First-principles data

Within RPBE//rev-vdW-DF2, the dissociation of SiH2N(C(CH3)(NCH3))(CH3)* into Me-amd* and SiH2* on Ru(10-11) (Me-amd: N,N'-dimethylacetamidinate) is found to have an activation barrier from the adsorbed reactant of 0.53 eV.
Within rev-vdW-DF2, *OH → *H + *O on Mo(110), O precoverage 10.7 atoms/nm² (A = 1.12 nm²) (remark: this method missed its lab check on clean surfaces' barriers; the layer has a lower arrangement that the search missed) is found to have an activation barrier from the adsorbed reactant of 1.20 eV and an energy of the transition state less that on the clean surface, both relative to the gas of 0.66 eV.